First-principles data

crystal; symmetry; theory; volume [Å³/atom]
Ni3GaN; Pm-3m; PBE; 10.8